Computed values

HSE06 run on Au7Cu2 (P-62m) finished: density of states within about 0.2 eV of the Fermi level = 0.256 states/eV per atom
rev-vdW-DF2 run on CaYPt₄Sn₂ (11-20) (P-6m2, no. 187), 11.3 Å film finished: density of states within about 0.2 eV of the Fermi level = 0.519 states/eV per atom
r2SCAN+D3(BJ) run on MgZr₂Au₃ (101) (P4/mmm, no. 123), 11.9 Å film finished: density of states within about 0.2 eV of the Fermi level = 0.789 states/eV per atom
PBEsol run on NiAgCu₄ (P-3m1, no. 164) finished: density of states within about 0.2 eV of the Fermi level = 0.462 states/eV per atom, spin polarisation near the Fermi level = -11.86 %, largest spin moment on one atom = 0.225 μB
r2SCAN run on MgZr2In (I4/mmm), (100) surface, 6.5 Å film finished: density of states within about 0.2 eV of the Fermi level = 1.226 states/eV per atom
PBEsol run on BaNiCu₂ (11-20) (R-3m, no. 166), 4.2 Å film finished: density of states within about 0.2 eV of the Fermi level = 0.694 states/eV per atom
AM05 run on LaCo₂ (11-20) (P6/mmm, no. 191), 5.8 Å film finished: density of states within about 0.2 eV of the Fermi level = 1.587 states/eV per atom, spin polarisation near the Fermi level = -52.06 %, largest spin moment on one atom = 1.260 μB
v2-sregTM run on La3Ga3Ge (Imm2) finished: density of states within about 0.2 eV of the Fermi level = 0.766 states/eV per atom